The Mn-Ru pair (Mn on Cu's site and Ru on Cu's site) in Cu in Fm-3m (108-site supercell, 3.57 Å apart, on lattice sites 3.57 Å apart, sharing 4 host neighbours) was studied in DFT (r2SCAN), where its magnetic moment of Mn equals 3.94 μB and its magnetic moment of Ru equals 0.12 μB. Within rev-vdW-DF2, an ordered monolayer of the carboxylic acid C8H8O2 (R-COOH → RCOO* + ½ H2, R = benzyl) on bare Ta(110) substrate (surface density 3.72 molecules per nm², 2 in each cell) (remark: this kind of calculation missed its lab check; such changes were mostly too negative; a carboxylate has bent over, and binds through its carbon too) is found to have a change in work function on coating of -1.13 eV.